* TlMnCrCl$_{6}$ [P312]: r2SCAN+U+rVV10 volume 27.0 Å^3/atom